We ran rev-vdW-DF2//r2SCAN+rVV10 on the removal of one surface atom as TaF5(g) on initially bare cubic TaN(100), after adsorbing 7.8 F per nm² (0.77 nm² cell) (remark: not checked against measurements; an upper bound; r2SCAN+rVV10's magnetism here may be an artefact; the starting surface has a lower form) and found that its minimum removal energy over the sites sampled, any ligands coming from the surface is 4.07 eV.